DFT results

We ran PBEsol on monoclinic Au3AgCsRbP2 [#8] and found that its orientationally averaged effective hole mass (harmonic average) is 0.268 m_e, its Hill shear modulus is 5.48 GPa, its VRH-averaged elastic modulus E is 15.60 GPa, its maximum phonon frequency at Γ (simulation cell) is 447.3 cm⁻¹, its E_mix (ref. RbCsAu4P2 and RbCsAg4P2, both I-4m2) is -3.617 meV/atom and its Poisson's ratio (Hill) is 0.423.
When La4Al3GaO12 [P-1] is calculated with PBEsol (remark: doubtful), the orientationally averaged effective hole mass (harmonic average) is 1.554 m_e.
We ran r2SCAN+D3(BJ)-ATM on orthorhombic calcium thioaluminate (CaAl2S4) [#66] (remark: doubtful) and found that its orientationally averaged effective hole mass (harmonic average) is 0.783 m_e.
We ran HSE06 on Pb3SSe2 [C2/c] (remark: doubtful) and found that its orientationally averaged effective hole mass (harmonic average) is 0.137 m_e.
We ran LDA on rhombohedral In2CdGeO6 [#148] and found that its orientationally averaged effective hole mass (harmonic average) is 1.570 m_e.
We ran GLLB-SC on trigonal MgCd3S2Se2 [#156] and found that its orientationally averaged effective hole mass (harmonic average) is 0.475 m_e.
When LiAlSe2 [P-3m1] is calculated with TASK, the orientationally averaged effective hole mass (harmonic average) is 0.564 m_e.
When trigonal SbGaSO6 [#149] is calculated with PBEsol, the orientationally averaged effective hole mass (harmonic average) is 0.483 m_e, the Hill shear modulus is 53.17 GPa, the VRH-averaged elastic modulus E is 144.1 GPa, the c11 is 283.9 GPa and the c12 is 179.7 GPa.
When trigonal TiLuSbO6 [#149] is calculated with r²SCAN (remark: doubtful), the orientationally averaged effective hole mass (harmonic average) is 2.430 m_e.
We ran PBEsol on Ra2YAsO6 [Fm-3m] (remark: doubtful) and found that its orientationally averaged effective hole mass (harmonic average) is 1.710 m_e.
We ran LDA on rhombohedral AuSiAs [#160] and found that its orientationally averaged effective hole mass (harmonic average) is 0.250 m_e.
When orthorhombic Sr2BaS3 [#71] is calculated with PBEsol, the orientationally averaged effective hole mass (harmonic average) is 0.734 m_e, the Hill shear modulus is 17.38 GPa, the VRH-averaged elastic modulus E is 45.74 GPa, the Poisson's ratio (Hill) is 0.316 and the longitudinal sound velocity vl (polycrystalline) is 4.124 km/s.
When rhombohedral CdAt2 [#166] is calculated with r2SCAN+SOC, the orientationally averaged effective hole mass (harmonic average) is 0.412 m_e.
When tetragonal GaCd2CuS4 [#82] is calculated with LDA, the orientationally averaged effective hole mass (harmonic average) is 0.238 m_e.
When monoclinic OsFeC8O8 [#12] is calculated with rVV10, the orientationally averaged effective hole mass (harmonic average) is 2.369 m_e, the maximum phonon frequency at Γ (simulation cell) is 2093 cm⁻¹ and the E_mix (ref. OsC4O4 and FeC4O4, both Ibam) is 0.303 meV/atom.
When orthorhombic Cs3FrI4 [#65] is calculated with r2SCAN+D3(BJ)-ATM, the orientationally averaged effective hole mass (harmonic average) is 1.277 m_e.
When monoclinic SnThLi2Se4 [#10] is calculated with r²SCAN (remark: doubtful), the orientationally averaged effective hole mass (harmonic average) is 0.574 m_e.
When monoclinic In2Si2Te3S3 [#8] is calculated with HSE06+D3(BJ) (remark: doubtful), the orientationally averaged effective hole mass (harmonic average) is 0.499 m_e.
When CsScO2 [P4/nmm] is calculated with LAK (remark: doubtful), the orientationally averaged effective hole mass (harmonic average) is 2.836 m_e.
When monoclinic BiLaNa2TeS3 [#6] is calculated with OFR2, the orientationally averaged effective hole mass (harmonic average) is 0.718 m_e and the E_mix (ref. Na2LaBiTe4 and Na2LaBiS4, both P2/m) is 10.26 meV/atom.
We ran PBEsol on MgLiAgTiSe4 [I-4] and found that its orientationally averaged effective hole mass (harmonic average) is 1.126 m_e, its Hill shear modulus is 9.71 GPa, its VRH-averaged elastic modulus E is 27.05 GPa, its c11 is 53.29 GPa, its c12 is 36.51 GPa and its c13 is 36.99 GPa.
We ran PBEsol on Hf2PbGeO8 [Cmm2] and found that its orientationally averaged effective hole mass (harmonic average) is 1.913 m_e, its Hill shear modulus is 90.15 GPa, its VRH-averaged elastic modulus E is 234.7 GPa, its Poisson's ratio (Hill) is 0.302 and its longitudinal sound velocity vl (polycrystalline) is 6.020 km/s.
We ran PBEsol on orthorhombic Ag2Sr2AsPO8 [#38] and found that its orientationally averaged effective hole mass (harmonic average) is 1.851 m_e, its Hill shear modulus is 23.81 GPa, its VRH-averaged elastic modulus E is 65.59 GPa, its maximum phonon frequency at Γ (simulation cell) is 984.1 cm⁻¹, its E_mix (ref. SrAgAsO4 and SrAgPO4, both Cmcm) is 3.371 meV/atom and its Poisson's ratio (Hill) is 0.377.
When AgCuAl2Te4 [I-42m] is calculated with LDA, the orientationally averaged effective hole mass (harmonic average) is 0.209 m_e, the Hill shear modulus is 22.32 GPa, the VRH-averaged elastic modulus E is 59.32 GPa, the c11 is 76.23 GPa, the c12 is 49.21 GPa and the c13 is 47.69 GPa.
When trigonal Zn3Be3SeTe5 [#156] is calculated with LDA, the orientationally averaged effective hole mass (harmonic average) is 0.309 m_e.
When InGa3Ge4O14 [R-3m] is calculated with r²SCAN (remark: doubtful), the orientationally averaged effective hole mass (harmonic average) is 1.798 m_e.
When tetragonal Ga4P2AsSb [#121] is calculated with r²SCAN, the orientationally averaged effective hole mass (harmonic average) is 0.156 m_e.
When orthorhombic Bi2S2BrI [#25] is calculated with rVV10 (remark: doubtful: it relaxed to a cell whose proportions differ from the given one's by over 8%), the orientationally averaged effective hole mass (harmonic average) is 0.496 m_e.
We ran PBEsol on K4InBr5 [I4/m] and found that its orientationally averaged effective hole mass (harmonic average) is 0.717 m_e, its Hill shear modulus is 7.69 GPa, its VRH-averaged elastic modulus E is 19.96 GPa, its c11 is 34.11 GPa, its c12 is 9.87 GPa and its c13 is 5.45 GPa.
When monoclinic Ga2BNP2 [#8] is calculated with vdW-DF2, the orientationally averaged effective hole mass (harmonic average) is 0.221 m_e.
When CaMgS2 [Cmcm] is calculated with LDA (remark: doubtful), the orientationally averaged effective hole mass (harmonic average) is 0.492 m_e.
We ran r²SCAN on rhombohedral HgNa2Rb2As2 [#166] (remark: doubtful) and found that its orientationally averaged effective hole mass (harmonic average) is 1.090 m_e.